First-principles data

MnMgRb2F6 in Fm-3m, AFM stacking of FM (111) layers
functional: GGA-PBEsol
average volume per atom: 14.1 Å³/atom

Ni7Mn in P-6m2
functional: GGA-PBEsol
density of states N(E) averaged over approximately EF ± 0.2 eV: 1.462 states/eV per atom
spin polarization around the Fermi energy: -63.24 %
maximum site-projected spin moment: 3.084 μ_B